Simulation summary

With DFT-r2SCAN, we obtain for ZnSc2S4 (space group Fd-3m) a largest eigenvalue of κ_lat (r2SCAN, phonon BTE, T = 300 K) of 9.05 W/m-K and a lattice thermal conductivity enhancement on isotopic purification at 300 K (r2SCAN) of 1.02 %.
With DFT-r2SCAN, we obtain for brizziite (NaSbO₃) a largest eigenvalue of κ_lat (r2SCAN, phonon BTE, T = 300 K) of 11.90 W/m-K.